Calculated properties

HSE06-D3(BJ)//r2SCAN+rVV10 predicts that the etch step (*O)Si(CH3)3 + HF(g) + NH3(g) → *OH + NH3(g) + SiF(CH3)3(g) (HF breaking the last Si-O back bond, with NH3 as the proton's relay) on α-cristobalite SiO$_{2}$(101) slab terminated by 4.9 single Si–OH groups per nm² of surface (A$_{cell}$ = 1.63 nm²) has a calculated band gap of the thin slab before the reaction step, including surface states of 6.76 eV, a highest occupied level of the slab relative to the vacuum level before reaction of -7.98 eV and a pre-reaction lowest unoccupied energy level of the slab with respect to vacuum of -1.21 eV.

r2SCAN-D4//ωB97X-D3(BJ) gives gaseous Ta(NEt2) (name: (diethylamido)tantalum) (remark: the singlet is spin-contaminated, so the true gap is probably about twice this) a singlet–triplet electronic energy gap (E$_{S}$ − E$_{T}$) of 0.28 eV.

r2SCAN+rVV10 gives the reaction Ta-O + H2O → Ta-OH + H-O of one molecule with one Ta-O bond in a-Ta$_{2}$O$_{5}$ (for one 1.85 Å Ta–O bond chosen for its low-energy transition state, attacked Ta coordinated by 5 O, leaving O by 2 Ta, Ta–O–Ta angle 134°) (remark: this method missed its lab check on reaction energies; a learned potential made the glass; other bonds change too; the search is unsure in glasses with a metal; the attacked bond doesn't fully break) an overall reaction energy from the free gas molecule and guest-free glass to the product (negative if downhill) of -0.90 eV.

optB88-vdW//rev-vdW-DF2 gives the reaction RhCl(PF3)2(g) + O2(g) → Rh(s) + 2 POF3(g) + 1/2 Cl2(g) (remark: this method missed its lab check, putting depositions too far uphill) a reaction energy from total electronic energies of -4.75 eV, a reaction free energy ΔG(T = 200 °C, p$_{i}$ = 1 bar for each gas) of -4.85 eV, a reaction free energy ΔG(T = 300 °C, p$_{i}$ = 1 bar for each gas) of -4.86 eV and a reaction free energy ΔG(T = 400 °C, p$_{i}$ = 1 bar for each gas) of -4.88 eV.

RPBE//rev-vdW-DF2 predicts that the reaction NH3* → NH2* + H* on Ru(0001) precovered with 2.9 tmm per nm² (1.02 nm² cell, tmm: trimethylenemethane) has an E$_{a}$,rev (from separately adsorbed products) of 1.36 eV, a transition-state energy relative to the gas-phase reactant of 1.78 eV and a transition-state destabilization relative to the clean surface, both energies referenced to the gas (positive = less stable) of 1.05 eV.

GGA-PBEsol predicts that rutile TiO2 with 1 Lu for Ti and 1 F for O in 8 formula units (lowest arrangement found, stress-free, space group Imm2, the ideal rutile cell's axes a ≤ b, single domain at 0 K and fixed strain) (remark: the same calculation in r2SCAN+rVV10 missed its lab check; undoped rutile TiO2 comes out much too soft) has an average total (electronic + ionic) dielectric constant of 97.1, a static κ along the a axis of 100, a static relative permittivity along the b axis of 100 and a static relative permittivity along the c axis of 90.8.

GGA-PBEsol predicts that Mg segregant at the Σ11 (113)[1$\bar{1}$0] STGB in fcc Ir (solute coverage of one atom per 0.86 nm²) (remark: the same calculation in r2SCAN missed its lab check) has a segregation energy at the preferred site with respect to the substitutional position in bulk Ir (negative = exothermic) of -0.25 eV.

r2SCAN+rVV10 gives one Br atom on free-standing monolayer h-BN with a divacancy (transition-state structure for through-plane transport) (remark: bonds of the sheet break open) a net spin magnetisation of 1 Bohr magnetons.